Calculated properties

At the r²SCAN level, CaMg₅In₂ (Immm, #71) shows an interband ε_2 at 3 eV of 9.3 and an interband ε_2 at 5 eV of 1.8.
According to r²SCAN, BaRhZn₂ (R3m, #160) has an average volume of barium atoms by Bader partitioning of 30.5 Å³, an average volume of rhodium atoms by Bader partitioning of 25.8 Å³ and an average volume of zinc atoms by Bader partitioning of 19.1 Å³.
According to r²SCAN+rVV10, CH₄NaO₇P₂Sm (P2₁/c, #14) has an average volume of sodium atoms by Bader partitioning of 8.5 Å³, an average volume of samarium atoms by Bader partitioning of 14.8 Å³, an average volume of hydrogen atoms by Bader partitioning of 3.5 Å³, an average volume of carbon atoms by Bader partitioning of 12.2 Å³, an average volume of phosphorus atoms by Bader partitioning of 3.3 Å³ and an average volume of oxygen atoms by Bader partitioning of 15.6 Å³.
At the r²SCAN level, Hf4MnRu3 (Pmmm) shows a minimum Hf–Mn interatomic distance of 2.73 angstrom and a minimum Hf–Ru interatomic distance of 2.78 angstrom.
At the r²SCAN level, LiPd5Tl2 (I4/mmm) shows a mean Bader charge on lithium atoms of 0.87 e, a mean Bader charge on palladium atoms of -0.29 e and a mean Bader charge on thallium atoms of 0.29 e.
At the r²SCAN+rVV10 level, Tl₃CmS₃ (P2₁/m, #11) shows a ΔE to next VB (same spin) of 0.14 eV.
According to r²SCAN+rVV10 shifted to the HSE06 gap, ZnGaAlTe₄ (I4̄, #82) has a calculated excess of the optical onset over the energy gap of 0.33 eV, an energy at which direct absorption first reaches 10 per micrometre of 2.69 eV, an α_direct at λ = 589 nm of 0.92 per μm and an ideal solar cell efficiency η (thickness L = 0.5 μm, direct absorption) of 16.6 %.
According to HSE, (NH₄)₂Cu(PO₃F)₂·2H₂O (C2/m, #12) has a calculated band gap of 4.31 eV.
According to r²SCAN, CoAuS₂ (P2/c, #13) has an average electron effective mass of 0.21 m0.
At the r²SCAN+U level, K2NaNpF6 (P21/c) shows a minimum Na–F interatomic distance of 2.30 angstrom, a minimum Np–F interatomic distance of 2.31 angstrom and a minimum K–F interatomic distance of 2.63 angstrom.
At the HSE level, Ni₅ZrO₄(BO₃)₂ (Pmc2₁, #26) shows a calculated band gap of 2.97 eV.
At the r²SCAN+rVV10 level, CaSe₂ (C2/c, #15) shows a modulus of rigidity of 22.2 GPa, a modulus of elasticity of 57.4 GPa, a Poisson's ratio of 0.29, a theoretical density of 4.31 g cm⁻³, a bulk modulus of elasticity of 44.6 GPa and a universal anisotropy factor A_U of 1.8.
At the r²SCAN+U level, Li₂MnP₄O₁₂ (Pnma, #62) shows a mean Bader charge on lithium atoms of 0.92 e, a mean Bader charge on manganese atoms of 1.65 e, a mean Bader charge on phosphorus atoms of 3.88 e and a mean Bader charge on oxygen atoms of -1.59 e.
According to r²SCAN, La₂Rh₂Pd (Immm, #71) has a plasma frequency ω_p of 2.00 eV, an RMS Fermi velocity of 3.04 ×10⁵ m/s, a resistivity–mean free path product (ρλ) of 45.2 ×10⁻¹⁶ Ω m², a minimum plasma frequency of 1.72 eV, a maximum plasma frequency of 2.17 eV and a ρ × λ (best axis) of 32.3 ×10⁻¹⁶ Ω m².
At the r²SCAN level, Zn₂AlO₂N (Cmc2₁, #36) shows a principal EFG component V_zz at the Zn site of -5.98 ×10²¹ V/m², a (V_xx − V_yy)/V_zz at the Zn site of 0.30, a modulus of the zinc nuclear quadrupole coupling e²Qq/h of 17.6 MHz, a position of the highest-frequency peak in the zinc NQR spectrum of 5.20 MHz, a principal EFG component V_zz at the Al site of -2.05 ×10²¹ V/m² and a (V_xx − V_yy)/V_zz at the Al site of 0.73.
At the r²SCAN level, BaRuSn₄ (I4/mcm, #140) shows a formation enthalpy of -0.33 eV/atom.